DFT results

Formula & Symmetry & System & Functional & Result \\
\hline
Co4Cr2O9 & P321 & (01-12) surface & r²SCAN & ionization potential 5.4 eV \\
Mg3Al4C4S & P63/mmc & gap: HSE06, wavelength: 633, thickness: 500 & r2SCAN with independent particles and HSE06's gap, at 633 nm & index of refraction at λ = 633 nm (if hν is below the direct bandgap) 2.66; Δn at 633 nm (for hν < direct Eg) 0.162 \\